With r2SCAN, we obtain for La2MnPt3Ga4 (P-4m2) a La 5d PDOS per atom integrated over occupied states of 2.1, a La 5d-band center vs. EF (occupied states) of -2.56 eV, a La 4f PDOS per atom integrated over occupied states of 0.2, a La 4f-band center vs. EF (occupied states) of -1.88 eV, a Mn 3d PDOS per atom integrated over occupied states of 5.5 and a Mn 3d-band center vs. EF (occupied states) of -3.17 eV. With r2SCAN+U, we obtain for Sr2Pb2CuFeO6 (Pmc21) a Fe 3d PDOS per atom integrated over occupied states of 5.7, a mean energy of the filled iron 3d states measured from the valence band edge of -5.87 eV, an O 2p PDOS per atom integrated over occupied states of 5.2 and a mean energy of the filled oxygen 2p states measured from the valence band edge of -3.02 eV. With r2SCAN, we obtain for hambergite (Be2BO4H) a H 1s PDOS per atom integrated over occupied states of 0.3, a mean energy of the filled hydrogen 1s states measured from the valence band edge of -5.29 eV, a B 2p PDOS per atom integrated over occupied states of 1.1, a mean energy of the filled boron 2p states measured from the valence band edge of -4.33 eV, an O 2p PDOS per atom integrated over occupied states of 5.0 and a mean energy of the filled oxygen 2p states measured from the valence band edge of -2.93 eV. Calculations on orthorhombic Al4AgPtSr2 (Amm2) with r2SCAN yield a Pt 5d PDOS per atom integrated over occupied states of 9.1, a Pt 5d-band center vs. EF (occupied states) of -4.07 eV, an Ag 4d PDOS per atom integrated over occupied states of 9.7, an Ag 4d-band center vs. EF (occupied states) of -5.97 eV, an Al 3p PDOS per atom integrated over occupied states of 2.5 and an Al 3p-band center vs. EF (occupied states) of -2.71 eV. With r2SCAN, we obtain for Au2AgGe (Fm-3m) an Au 5d PDOS per atom integrated over occupied states of 9.7, an Au 5d-band center vs. EF (occupied states) of -4.66 eV, an Ag 4d PDOS per atom integrated over occupied states of 9.8, an Ag 4d-band center vs. EF (occupied states) of -4.82 eV, a Ge 4s PDOS per atom integrated over occupied states of 1.8 and a Ge 4s-band center vs. EF (occupied states) of -8.00 eV. Calculations on PdPtCuAg (R3m) with r2SCAN yield a Pd 4d PDOS per atom integrated over occupied states of 9.4, a Pd 4d-band center vs. EF (occupied states) of -2.46 eV, a Pt 5d PDOS per atom integrated over occupied states of 9.1, a Pt 5d-band center vs. EF (occupied states) of -3.13 eV, a Cu 3d PDOS per atom integrated over occupied states of 9.8 and a Cu 3d-band center vs. EF (occupied states) of -2.13 eV. With r2SCAN, we obtain for tetragonal RhCrTi2 (P4/mmm) a Ti 3d PDOS per atom integrated over occupied states of 2.8, a Ti 3d-band center vs. EF (occupied states) of -2.08 eV, a Cr 3d PDOS per atom integrated over occupied states of 5.2, a Cr 3d-band center vs. EF (occupied states) of -1.63 eV, a Rh 4d PDOS per atom integrated over occupied states of 8.3 and a Rh 4d-band center vs. EF (occupied states) of -3.65 eV. With r2SCAN, we obtain for tetragonal AlCu2La5 (I4/mcm) an Al 3p PDOS per atom integrated over occupied states of 2.1 and an Al 3p-band center vs. EF (occupied states) of -1.21 eV. With r2SCAN+rVV10, we obtain for monoclinic Ag2CsAtCl2 (P2_1/m) a Cs 5p PDOS per atom integrated over occupied states of 6.0, a mean energy of the filled cesium 5p states measured from the valence band edge of -6.97 eV, an Ag 4d PDOS per atom integrated over occupied states of 9.9, a mean energy of the filled silver 4d states measured from the valence band edge of -2.69 eV, an At 6p PDOS per atom integrated over occupied states of 5.3 and a mean energy of the filled astatine 6p states measured from the valence band edge of -1.65 eV. With r2SCAN, we obtain for cubic dysprosium dihydride a Dy 5d PDOS per atom integrated over occupied states of 2.1, a Dy 5d-band center vs. EF (occupied states) of -3.20 eV, a H 1s PDOS per atom integrated over occupied states of 1.2 and a H 1s-band center vs. EF (occupied states) of -5.06 eV. With r2SCAN, we obtain for Zr2NiAl2 (C2/c) a Zr 4d PDOS per atom integrated over occupied states of 3.1, a Zr 4d-band center vs. EF (occupied states) of -1.61 eV, a Ni 3d PDOS per atom integrated over occupied states of 8.8, a Ni 3d-band center vs. EF (occupied states) of -2.17 eV, an Al 3p PDOS per atom integrated over occupied states of 2.4 and an Al 3p-band center vs. EF (occupied states) of -2.65 eV. With r2SCAN, we obtain for hexagonal Ag3Ca3Sb2As (P-62m) an As 4s PDOS per atom integrated over occupied states of 1.8, an As 4s-band center vs. EF (occupied states) of -11.13 eV, an As 4p PDOS per atom integrated over occupied states of 4.6 and an As 4p-band center vs. EF (occupied states) of -2.83 eV. Calculations on orthorhombic CrBa2N3 (Cmcm) with r2SCAN yield a Ba 5p PDOS per atom integrated over occupied states of 5.9, a Ba 5p-band center vs. EF (occupied states) of -13.87 eV, a Cr 3d PDOS per atom integrated over occupied states of 4.3, a Cr 3d-band center vs. EF (occupied states) of -4.44 eV, a N 2p PDOS per atom integrated over occupied states of 4.3 and a N 2p-band center vs. EF (occupied states) of -3.82 eV. Calculations on FrBiO3 (R-3) with r2SCAN yield a Bi 6s PDOS per atom integrated over occupied states of 1.0, a mean energy of the filled bismuth 6s states measured from the valence band edge of -8.18 eV, a Bi 6p PDOS per atom integrated over occupied states of 1.1, a mean energy of the filled bismuth 6p states measured from the valence band edge of -3.09 eV, an O 2p PDOS per atom integrated over occupied states of 5.0 and a mean energy of the filled oxygen 2p states measured from the valence band edge of -1.26 eV. Calculations on monoclinic MnPO4·H2O (C2/c) with r2SCAN+U yield a Mn 3d PDOS per atom integrated over occupied states of 4.9, a mean energy of the filled manganese 3d states measured from the valence band edge of -3.29 eV, a H 1s PDOS per atom integrated over occupied states of 0.4, a mean energy of the filled hydrogen 1s states measured from the valence band edge of -7.50 eV, a P 3p PDOS per atom integrated over occupied states of 1.0 and a mean energy of the filled phosphorus 3p states measured from the valence band edge of -5.45 eV. Calculations on BaAuIn2Si (I4mm) with r2SCAN yield a Ba 5p PDOS per atom integrated over occupied states of 6.0, a Ba 5p-band center vs. EF (occupied states) of -13.74 eV, an Au 5d PDOS per atom integrated over occupied states of 9.6, an Au 5d-band center vs. EF (occupied states) of -5.03 eV, an In 5s PDOS per atom integrated over occupied states of 1.3 and an In 5s-band center vs. EF (occupied states) of -5.35 eV. With r2SCAN+U, we obtain for monoclinic MnCa2GeO6 (P2_1/c) an O 2p PDOS per atom integrated over occupied states of 5.1 and a mean energy of the filled oxygen 2p states measured from the valence band edge of -2.14 eV. Calculations on tetragonal MnBaBr4 (I4_1/amd) with r2SCAN+U+rVV10 yield a Ba 5p PDOS per atom integrated over occupied states of 6.0, a mean energy of the filled barium 5p states measured from the valence band edge of -11.35 eV, a Mn 3d PDOS per atom integrated over occupied states of 5.2, a mean energy of the filled manganese 3d states measured from the valence band edge of -2.65 eV, a Br 4p PDOS per atom integrated over occupied states of 5.7 and a mean energy of the filled bromine 4p states measured from the valence band edge of -1.30 eV. With r2SCAN, we obtain for triclinic Sn3TiCa4Si4O20 (P-1) a Ti 3d PDOS per atom integrated over occupied states of 1.9, a mean energy of the filled titanium 3d states measured from the valence band edge of -2.94 eV, a Sn 5s PDOS per atom integrated over occupied states of 0.6, a mean energy of the filled tin 5s states measured from the valence band edge of -6.69 eV, a Sn 5p PDOS per atom integrated over occupied states of 0.9 and a mean energy of the filled tin 5p states measured from the valence band edge of -4.09 eV. With r2SCAN, we obtain for monoclinic CaNa4P6O18 (C2/c) a P 3p PDOS per atom integrated over occupied states of 1.2, a mean energy of the filled phosphorus 3p states measured from the valence band edge of -5.28 eV, an O 2p PDOS per atom integrated over occupied states of 5.0 and a mean energy of the filled oxygen 2p states measured from the valence band edge of -2.51 eV. With r2SCAN, we obtain for rhombohedral Cu3Ni2 (R-3m) a Ni 3d PDOS per atom integrated over occupied states of 8.8, a Ni 3d-band center vs. EF (occupied states) of -2.15 eV, a Cu 3d PDOS per atom integrated over occupied states of 9.8 and a Cu 3d-band center vs. EF (occupied states) of -3.07 eV. Calculations on orthorhombic sodium monouranate (Na2UO4) (Pbca) with r2SCAN yield a U 6d PDOS per atom integrated over occupied states of 1.7, a mean energy of the filled uranium 6d states measured from the valence band edge of -3.16 eV, a U 5f PDOS per atom integrated over occupied states of 2.5, a mean energy of the filled uranium 5f states measured from the valence band edge of -1.77 eV, an O 2p PDOS per atom integrated over occupied states of 4.7 and a mean energy of the filled oxygen 2p states measured from the valence band edge of -2.01 eV. Calculations on C21H23NO5S (P1) with r2SCAN+rVV10 yield a C 2p PDOS per atom integrated over occupied states of 2.8, a mean energy of the filled carbon 2p states measured from the valence band edge of -4.30 eV, a H 1s PDOS per atom integrated over occupied states of 0.7, a mean energy of the filled hydrogen 1s states measured from the valence band edge of -5.04 eV, an O 2p PDOS per atom integrated over occupied states of 4.5 and a mean energy of the filled oxygen 2p states measured from the valence band edge of -3.50 eV. Calculations on hexagonal Fe3Ta2Ge (P6_3/mmc) with r2SCAN yield a Ge 4p PDOS per atom integrated over occupied states of 3.2 and a Ge 4p-band center vs. EF (occupied states) of -4.46 eV. With r2SCAN+rVV10, we obtain for C13H14N2O4 (P21) a N 2p PDOS per atom integrated over occupied states of 3.4 and a mean energy of the filled nitrogen 2p states measured from the valence band edge of -5.97 eV. With r2SCAN+U+rVV10, we obtain for RbSrFeBr5 (C2/c) a Rb 4p PDOS per atom integrated over occupied states of 6.0, a mean energy of the filled rubidium 4p states measured from the valence band edge of -9.66 eV, a Fe 3d PDOS per atom integrated over occupied states of 6.2, a mean energy of the filled iron 3d states measured from the valence band edge of -3.67 eV, a Br 4p PDOS per atom integrated over occupied states of 5.7 and a mean energy of the filled bromine 4p states measured from the valence band edge of -1.75 eV. Calculations on rhombohedral PtAgO3 (R-3) with r2SCAN yield an Ag 4d PDOS per atom integrated over occupied states of 9.7, an Ag 4d-band center vs. EF (occupied states) of -2.55 eV, a Pt 5d PDOS per atom integrated over occupied states of 7.5, a Pt 5d-band center vs. EF (occupied states) of -4.40 eV, an O 2p PDOS per atom integrated over occupied states of 4.9 and an O 2p-band center vs. EF (occupied states) of -4.08 eV. Calculations on monoclinic Sn2Zn2NaK3 (Pm) with r2SCAN yield a K 3p PDOS per atom integrated over occupied states of 6.0, a mean energy of the filled potassium 3p states measured from the valence band edge of -15.22 eV, a Zn 3d PDOS per atom integrated over occupied states of 10, a mean energy of the filled zinc 3d states measured from the valence band edge of -7.27 eV, a Sn 5s PDOS per atom integrated over occupied states of 1.7 and a mean energy of the filled tin 5s states measured from the valence band edge of -6.64 eV. Calculations on monoclinic RuY3Br3 (P2_1/m) with r2SCAN+rVV10 yield an Y 4d PDOS per atom integrated over occupied states of 1.8, an Y 4d-band center vs. EF (occupied states) of -2.56 eV, a Ru 4d PDOS per atom integrated over occupied states of 7.4, a Ru 4d-band center vs. EF (occupied states) of -2.10 eV, a Br 4p PDOS per atom integrated over occupied states of 5.4 and a Br 4p-band center vs. EF (occupied states) of -5.61 eV. With r2SCAN, we obtain for Lu2Te4O11 (C2/c) a Te 5p PDOS per atom integrated over occupied states of 1.9, a mean energy of the filled tellurium 5p states measured from the valence band edge of -4.38 eV, an O 2p PDOS per atom integrated over occupied states of 5.0 and a mean energy of the filled oxygen 2p states measured from the valence band edge of -2.76 eV. Calculations on BaNb10SiO19 (P63) with r2SCAN yield an O 2p PDOS per atom integrated over occupied states of 4.9 and a mean energy of the filled oxygen 2p states measured from the valence band edge of -5.25 eV. Calculations on Ba3CaSb2O9 (P-3m1) with r2SCAN yield an O 2p PDOS per atom integrated over occupied states of 5.2 and a mean energy of the filled oxygen 2p states measured from the valence band edge of -1.75 eV.